Calculated properties

## Ba(OH)Br (space group Pnma, No. 62), hydrogen self-interstitial, in the growth regime where the defect forms most readily
r2SCAN with HSE06 band edges results
formation energy with Fermi level at valence band top (charge +1): -2.20 eV
formation energy with Fermi level at valence band top (charge -1): 6.12 eV

## Ba2BiCu2S5 (space group C2/m, No. 12), (0 0 1) surface, outermost layer a half layer of Bi, subsurface S
r²SCAN results
work function: 4.5 eV

## ThNF (space group R-3m, No. 166), thorium self-interstitial
r2SCAN with HSE06 band edges results
remark: further charges may be stable
transition level above valence band (+4/+3): 1.44 eV
transition level below conduction band (+4/+3): 1.85 eV
transition level above valence band (+3/+2): 1.47 eV
transition level below conduction band (+3/+2): 1.82 eV
transition level above valence band (+2/+1): 2.23 eV
transition level below conduction band (+2/+1): 1.06 eV

## Ca4SiN4 (space group P21/c), C on N's site, site 4e at 0.4 0.53 0.6
r2SCAN with HSE06 band edges results
remark: further charges may be stable
emission width at 300 K (hole capture at charge -1): 0.47 eV